With r2SCAN+rVV10, we obtain for the reaction Ru(EtCp)2 → C14H17Ru* + H* (by C-H scission, on the surface's metal atoms; Ru(EtCp)2 = bis(ethylcyclopentadienyl)ruthenium) on W(110) surface covered by half a monolayer of oxygen on triply coordinated sites in a (2×1) pattern (1.13 nm² cell) a Bader partial charge on the reacting W atom in the transition-state structure of 0.61 e, a Bader partial charge on the reacting C atom in the transition-state structure of -0.44 e and a Bader partial charge on the reacting H atom in the transition-state structure of -0.07 e.